1. a-Ga-Zn-O (cation ratio Ga:Zn = 1:5), Zn atom (bonded to 4 O; 3.76 Å from the defect) at an O vacancy (charge +2; the missing O was bonded to 1 Ga and 2 Zn; nearest metals Ga at 1.8 Å, Zn at 2.1 Å, Zn at 2.5 Å, Zn at 3.2 Å and Zn at 3.6 Å): DFT (r2SCAN) (remark: not checked against measurements; a learned potential made the glass; without the cell's charged background, about 0.2 eV higher per unit of positive charge; with the core hole its sign may differ) ΔE_B(Zn 1s, initial state) with respect to the pristine-film Zn average -0.02 eV, Zn 1s binding energy shift in the initial-state approximation, relative to the same atom without the defect 0.00 eV